## BaCoN₃ (Cmcm, #63)
r2SCAN results
unscreened plasma frequency: 2.00 eV
Fermi-surface rms average of vF: 3.52 ×10⁵ m/s
ρ0λ product: 46.6 ×10⁻¹⁶ Ω m²
lowest plasma frequency ωp: 0.21 eV
largest principal plasma frequency: 2.53 eV
resistivity × MFP along the best axis: 28.1 ×10⁻¹⁶ Ω m²

## Zr₁₀Sn₃Bi₃ (P6̄2m, #189), tin-119 Mössbauer spectra
r2SCAN results
Sn isomer shift relative to CaSnO₃ or SnO₂: 1.66 mm/s
QS(Sn): -0.93 mm/s
EFG Vzz (Sn): 10.2 ×10²¹ V/m²
EFG asymmetry parameter η at the Sn site: 0.80

## PuNi₃ (R3̄m, #166)
r2SCAN results
density of states at the Fermi energy including spin-orbit interaction: 1.12 per eV per atom

## Li₅PuO₅ (C2/m, #12)
r2SCAN results
magnetic moment: 0.00 μ_B/atom

## Pd₁₂Pt₅Ag (C2/m, #12)
r2SCAN results
average Bader charge of Pd: 0.06 e
average Bader charge of Pt: -0.18 e
average Bader charge of Ag: 0.18 e

## AgCoF₄ (P1̄, #2)
r²SCAN+U results
mean Bader atomic volume of silver: 18.6 Å3
mean Bader atomic volume of cobalt: 7.7 Å3
mean Bader atomic volume of fluorine: 13.5 Å3

## Ca₄Mg₃Zn₂ (C2/m, #12)
r2SCAN results
lightness (L*): 89
a* value: -1
CIE 1976 b* coordinate: 5
CIELAB chroma C*: 5

## LuCu₃S₃ (R3̄, #148)
r2SCAN results
magnitude of CQ(Cu): 6.30 MHz
highest nuclear quadrupole resonance frequency of copper: 3.36 MHz
EFG Vzz (S): 1.02 ×10²¹ V/m²
EFG asymmetry parameter η at the S site: 0.12
magnitude of CQ(S): 1.72 MHz
highest nuclear quadrupole resonance frequency of sulfur: 0.862 MHz